At the r2SCAN+rVV10 level, AgBiSeS (space group P63mc) shows an atomic volume of 25.8 A^3/atom.
At the DFT-r2SCAN level, LiLa4AuO8 (space group Cmmm) shows an average Li vibrational frequency ω_av of 306 1/cm, an average La vibrational frequency ω_av of 142 1/cm, an average Au vibrational frequency ω_av of 150 1/cm and an average O vibrational frequency ω_av of 366 1/cm.
According to r2SCAN+U+rVV10, Al2VCl8 (space group C2/c) has a one-dimensional r.m.s. amplitude of vibration of aluminum atoms at 298 K of 0.145 Å, a one-dimensional r.m.s. amplitude of vibration of vanadium atoms at 298 K of 0.138 Å and a one-dimensional r.m.s. amplitude of vibration of chlorine atoms at 298 K of 0.165 Å.
According to HSE06+SOC, n-type carriers in skutterudite ThOs4As12 has a peak thermoelectric power factor per relaxation time at 300 K of 24 ×10¹⁰ W/(m K² s), a peak thermoelectric power factor per relaxation time at 600 K of 44 ×10¹⁰ W/(m K² s) and a peak thermoelectric power factor per relaxation time at 900 K of 62 ×10¹⁰ W/(m K² s).
According to DFT-HSE06, n-type carriers in Tb(HCO2)3 (space group R3m) has a S at carrier concentration 1e+18 cm⁻³ and T = 300 K of -579 μV K⁻¹, a S at carrier concentration 1e+19 cm⁻³ and T = 300 K of -381 μV K⁻¹, a S at carrier concentration 1e+20 cm⁻³ and T = 300 K of -193 μV K⁻¹ and a S at carrier concentration 1e+21 cm⁻³ and T = 300 K of -59 μV K⁻¹.
At the DFT-r2SCAN level, BaGeSi3O9 (space group P-6c2) (at 300 kelvin) shows a κ_L,a of 3.2 W/m-K, a b-direction phonon thermal conductivity k_ph of 3.2 W/m-K and a κ_lat (c axis) of 6.6 W/m-K.
At the DFT-r2SCAN level, SmPtSn (space group P-62m) shows a superconducting critical temperature T_c at μ* = 0.10 without 4f magnetic moments of 0.00 K and a superconducting critical temperature T_c at μ* = 0.16 without 4f magnetic moments of 0.00 K.
According to r2SCAN+rVV10 and HSE06, CsTmCoS3 (space group Cmcm) has a highest polar LO phonon frequency of 353 1/cm.